## substitutional F on the Se site in freestanding 1T-PtSe2 monolayer
HSE06 results
remark: such sites, shapes and spins missed their lab check
nearest-neighbour F–Pt distance in charge state -1: 2.02 angstrom
Bader (QTAIM) charge of the F atom, q = -1: -0.69 e

## gas-phase dissociation ZnCl2(OMe2) → ZnCl(OMe2) + Cl
PBE0-D3(BJ)//ωB97X-D3(BJ) results
remark: not checked against measurements
bond dissociation energy at 0 K: 4.57 eV

## bare (111) face of platinum, reaction [C4H9S]* + Ru(tmm)(CO)3 → [C4H9S]Ru(tmm)(CO)2* + CO (Ru(tmm)(CO)3 = tricarbonyl(trimethylenemethane)ruthenium) at a full inhibitor layer of butanethiol (bound by BuSH → C4H9S* + ½ H2; 5.4 per nm²), less one molecule per cell,, slab cell with a surface area of 1.67 nm²
r²SCAN+rVV10 results
remark: not checked against measurements; from a constrained structure, not a true saddle; the true top may be higher
ΔE‡ relative to the separated reactants: 2.11 eV
energy barrier with respect to the adsorbed state: 2.68 eV

## Re grown pseudomorphically on Ti(0001)
rev-vdW-DF2 results
remark: the same calculation in r2SCAN+rVV10 missed its lab check on wetting; the slab's magnetism may be an artefact
differential formation energy per atom of monolayer 1, unstrained bulk metal reference (wetting if negative): 0.25 eV
per-atom energy of added monolayer 2 with the unstrained bulk metal as zero: 0.26 eV
excess surface energy of the monolayer-covered substrate over the bare substrate, bulk-metal reference: 0.55 J/m2
binding energy per atom of the first monolayer relative to free atoms (positive = bound): 7.83 eV
energy per atom to bury the first monolayer beneath the top substrate layer: -0.60 eV

## gas-phase reaction GaMe2(NEtMe) → GaMe(NEtMe) + Me
a collision-limit estimate on CCSD(T)//PBE0-D3(BJ) results
remark: not checked against measurements
upper limit of log10 k∞ (k∞ in s⁻¹) at 200 °C: -17.9
upper limit of log10 k∞ (k∞ in s⁻¹) at 300 °C: -11.6
upper limit of log10 k∞ (k∞ in s⁻¹) at 400 °C: -7.2

## gas-phase reaction LaCp2(SiMe3) → LaCp2 + SiMe3
a collision-limit estimate on r²SCAN-D4//PBE0-D3(BJ) results
remark: not checked against measurements
upper limit of log10 k∞ (k∞ in s⁻¹) at 200 °C: -3.8
upper limit of log10 k∞ (k∞ in s⁻¹) at 300 °C: 0.2
upper limit of log10 k∞ (k∞ in s⁻¹) at 400 °C: 3.0

## otherwise H-saturated Si(001)(2×1), reaction AsH2* + H* → AsH* + H2(g) (elimination from an adsorbed fragment; the group's H leaves with the other site's H) at the two atoms of one dimer (Ge-AsH2 and Ge-H), lateral cell area of 2.36 nm²
RPBE//r²SCAN+rVV10 results
remark: not checked against measurements; its electronic state is in doubt; the path's product lies well above the lowest
reaction energy ΔEr to the isolated products: 1.51 eV
desorption energy of the gaseous product: -0.03 eV

## H2* → 2 H* on O-precovered Ru(0001) (7.9 O/nm²), lateral cell area: 1.02 nm²
r²SCAN+rVV10//rev-vdW-DF2 results
remark: the same calculation in rev-vdW-DF2 missed its lab check on clean surfaces' barriers
energy barrier for the surface reaction from the adsorbed initial state: 0.16 eV
reverse Ea relative to isolated adsorbed products: 0.28 eV
TS energy vs. gas-phase reactant: -0.30 eV
coverage-induced shift of the transition-state energy from its clean-surface value, both relative to the gas phase: 0.37 eV

## reaction Mo((CH3)3CN)2(N(CH3)2)N* + H* → Mo((CH3)3CN)2N* + HN(CH3)2* on Mo/N-terminated β-Mo2N(001)
harmonic transition-state theory on optB88-vdW//rev-vdW-DF2 results
remark: the same calculation in rev-vdW-DF2 missed its lab check on barriers; the program warned about an electronic state
log10 of the forward rate coefficient in s⁻¹ per surface site at 200 °C, for unit coverages of the reactants: -3.4
log10 of the forward rate coefficient in s⁻¹ per surface site at 300 °C, for unit coverages of the reactants: -0.5
log10 of the forward rate coefficient in s⁻¹ per surface site at 400 °C, for unit coverages of the reactants: 1.6
log10 of the reverse rate constant in s⁻¹ at 300 °C, per site at unit coverages: 4.5

## methylated amorphous SiO2 with 2.8 × 10¹⁴ Si-CH3/cm² and 1.4 × 10¹⁴ OH/cm² (SiOCH model), RuO4 adsorbed on a full inhibitor layer of HCOOH (bound by HCOOH + OH* → CHO2* + H2O; 1.4 per nm²), slab cell with a surface area of 1.45 nm²
rev-vdW-DF2//r²SCAN+rVV10 results
remark: not checked against measurements; one patch of a glass that a learned potential made; the slab may have a lower form
E_ads of the molecule (negative = bound): -0.39 eV

## a-InGaZnO4 obtained at a quenching rate of 270 K ps⁻¹, O atom (bonded to 1 In and 3 Zn; 3.10 Å from the defect) at interstitial H (charge +1; as a hydroxyl; nearest metals Ga at 2.3 Å, Ga at 2.7 Å, Zn at 2.7 Å, In at 2.8 Å and Zn at 3.0 Å)
HSE06 on r²SCAN geometries results
remark: such values missed their lab check; a learned potential made the glass
NQCC C_Q for ¹⁷O: 3.71 MHz

## a-In–Ga–Zn–O with cation ratio In:Ga:Zn = 2:1:2, O atom (bonded to 1 In, 1 Ga and 1 Zn; 3.47 Å from the defect) at interstitial H (charge -1; as a hydroxyl; nearest metals Zn at 2.3 Å, Ga at 2.5 Å, Ga at 2.5 Å, Zn at 2.6 Å and Zn at 2.8 Å)
HSE06 on r²SCAN geometries results
remark: such values missed their lab check; a learned potential made the glass; metals trap two of the electrons, and in HSE06 such forms are almost never as stable as charge +1
NQCC C_Q for ¹⁷O: 5.70 MHz

## Ru_Si at the (112)[1-10] symmetric tilt grain boundary in C11b MoSi2, lowest-energy site, one solute atom per 0.82 nm²
r2SCAN results
distance from the Ru solute to the nearest Si atom: 2.30 angstrom
distance from the Ru solute to the nearest Mo atom: 2.62 angstrom
atoms-in-molecules (AIM) charge of the Ru solute atom: -0.61 e
local magnetic moment of the Ru solute from Hirshfeld analysis: 0.00 Bohr magnetons
Voronoi volume VV of solute Ru: 15.4 Å^3

## the gas-phase dissociative electron attachment e⁻ + GeF2Cl → GeF2 + Cl⁻
CCSD(T)//ωB97X-D3(BJ) results
remark: not checked against measurements
thermodynamic threshold (T = 0 K): -1.96 eV

## cubic SiC (3C, F-43m) with 3.7% of the silicon atoms replaced by bismuth (1.8×10²¹ cm⁻³), neutral dopants in a periodic supercell, undoped r2SCAN lattice parameters, without SOC
HSE06 on r²SCAN geometries results
remark: this method missed its lab check
computed energy gap change of the dopant-free host with an equal number of excess electrons in a homogeneous neutralizing background: -0.076 eV
optical effective mass m*_opt of the dopant-free host with as many extra electrons and a uniform neutralizing background: 0.363 m_e
unscreened plasma frequency of the undoped host with the same number of electrons in a jellium background: 2.61 eV

## Si (Fd-3m), interstitial Co at the 30° Shockley partial, Burgers vector 1/6⟨112⟩, line along ⟨110⟩, glide plane (111), core structure: glide set, with its core atoms paired along the line, one defect per 15.4 Å of line
r2SCAN results
shortest bond length of Co at the dislocation core in the +1 charge state: 2.36 angstrom
Löwdin Q(Co), core site, charge state +1: 0.75 e
Hirshfeld moment on the Co atom at the dislocation core (q = +1): 1.57 Bohr magnetons
core-centre distance of the minimum-energy site, charge +1: 4.8 angstrom
excess Voronoi cell volume in the defect-free core at its preferred segregation site (charge state +1): -2.4 %

## aqueous cleavage of the Si-O bond of Si(CH3)3-OSi(OH)3 (a cluster model of a silylated oxide or low-k film) by HF with H3PO4, reactants plus 3 explicit H2O, preformed etchant complex conc. 1 M, direct non-adduct route
B3LYP-D4/C-PCM results
remark: this method missed its lab check
ΔG at 25 °C from the lower to the upper of the two points defining the ωB97M-V barrier: 97.6 kJ mol⁻¹

## amorphous In-Ga-Zn oxide (In:Ga:Zn = 2:1:3), In atom (bonded to 5 O; 2.65 Å from the defect) at interstitial H (charge +1; as a hydroxyl; nearest metals Zn at 2.5 Å, In at 2.7 Å, In at 2.7 Å, In at 2.7 Å and Zn at 2.9 Å)
r2SCAN results
remark: such values missed their lab check, which had only other elements; a learned potential made the glass; includes a lasting rearrangement of the glass
QCC C_Q for In-115: 136 MHz
asymmetry parameter η of the electric field gradient tensor: 0.40

## dissociative ionization of gaseous GeH2(OH) into GeH(OH) + H⁺ + 2 e⁻ by electron impact
ωB97M-V//ωB97X-D3(BJ) results
remark: not checked against measurements
thermodynamic threshold (T = 0 K): 15.18 eV

## V_Al–O_N defect pair at the 180° domain wall on the (21-30) plane of wurtzite AlN, IDB* domain wall, kink-to-kink distance 2½ cells, step carried by the kinks already present, charge -2, two-site defect at (0.333, 0.667, 0) and (-0.333, 0.333, 0) of the nonpolar parent unit cell, planar defect density of 1 per 82 Å² of wall
HSE06 on r²SCAN+rVV10 geometries results
remark: not checked against measurements; uncorrected for its images' field, which can attract the wall
overall barrier to wall passage through the defect, lower-barrier direction: 1.660 eV
highest overall energy barrier for domain-wall motion past the defect in the harder direction: 1.763 eV

## gaseous Te(NH2)2⁺, doublet, cation of: diamidotellurium
ωB97X-D3(BJ) results
zero-point energy: 1.386 eV
harmonic frequency of the softest vibrational mode: 99 1/cm
highest harmonic frequency: 3675 1/cm

## a-In–Ga–Zn–O with cation ratio In:Ga:Zn = 4:2:3, 24 Zn atoms, no defects, quench #6
r2SCAN results
remark: not checked against measurements; a learned potential made the glass
atom-to-atom spread (1σ) of the initial-state Zn 1s shift: 0.27 eV
lowest Zn 1s binding energy relative to the mean over Zn atoms (initial state): -0.74 eV
highest initial-state Zn 1s core-level shift (CLS) with respect to the atoms' mean binding energy: 0.52 eV

## Dy-doped layered hexagonal AlN (4.17% of cation sites, layers held flat), unstressed, disorder represented by a single Al46Dy2N48 quasirandom cell
r²SCAN+rVV10 results
effective CN of Al: 4.6
mean Al bond length: 1.950 angstrom
effective CN of Dy: 4.9
mean Dy bond length: 2.190 angstrom
effective CN of N: 4.5
mean N bond length: 1.955 angstrom

## W in place of one Al atom 4.7 Å below the Al-terminated θ-CuAl2(001) surface
RPBE on rescaled rev-vdW-DF2 geometries results
remark: the same calculation in rev-vdW-DF2 missed its lab check on pure metals
formation energy of substitutional W on the Al site (referenced to the elemental solids): 1.22 eV

## bond scission of adsorbed CH3CHCH2 that gives CH2CHCH2* and H* on rhodium (211)
r²SCAN+rVV10//rev-vdW-DF2 results
remark: the same calculation in rev-vdW-DF2 missed its lab check; the slab's lower magnetic state isn't used
energy barrier for the surface reaction from the adsorbed initial state: 0.15 eV
TS energy vs. gas-phase reactant: -1.80 eV

## nitrogen–rhenium neutral-atom pair in isolation, lowest-lying state found, measured from the free-atom dissociation limit
scalar-relativistic MP2 results
remark: not checked against measurements; lacks spin-orbit coupling, which matters here
E_int at R = 1.4 Å: -3.439 eV
E_int at R = 1.5 Å: -5.305 eV

## cyclopentadiene molecule adsorbed on the (111) face of molybdenum
optB88-vdW//rev-vdW-DF2 results
remark: the same calculation in rev-vdW-DF2 missed its lab check
adsorbate binding energy (negative = attractive): -2.22 eV
reaction energy of formation from gaseous CH4 and gaseous H2: 3.75 eV

## Cu (Fm-3m), Ta on Cu's site next to a vacancy of Cu, in the lowest form on its migration path
RPBE results
remark: a rival form or path lies close; the same calculation in PBEsol missed its lab check
relaxation volume ΔV_rel: 2.2 Å^3

## potassium–bismuth neutral-atom pair in isolation, lowest-lying state found, measured from the free-atom dissociation limit
scalar-relativistic ωB97M-V results
remark: not checked against measurements; lacks spin-orbit coupling, which matters here
E_int at R = 1.8 Å: 10.77 eV
E_int at R = 2 Å: 5.281 eV
E_int at R = 2.2 Å: 2.584 eV
E_int at R = 2.4 Å: 1.033 eV
E_int at R = 2.6 Å: -0.008 eV
E_int at R = 2.8 Å: -0.661 eV

## reaction FeI2(CO)3(g) + e⁻ → FeI(CO)3⁻(g) + I(g)
ωB97M-V//ωB97X-D3(BJ) results
remark: not checked against measurements; a ground state's spin is unsure
thermodynamic threshold (T = 0 K): -0.98 eV

## gas-phase dissociation EtCOMe → CH3CH2CO + CH3, parent molecule: 2-butanone
PBE0-D3(BJ)//ωB97X-D3(BJ) results
remark: not checked against measurements
bond dissociation energy at 0 K: 3.52 eV

## RuCp2 adsorbed on Al-terminated RuAl(100) precovered with 14.9 Al per nm², lateral cell area: 1.61 nm²
r²SCAN+rVV10//rev-vdW-DF2 results
remark: the same calculation in rev-vdW-DF2 missed its lab check on clean surfaces; the layer is metastable; it binds differently on the clean surface
adsorption energy penalty vs. the clean surface (positive = weaker binding): -0.17 eV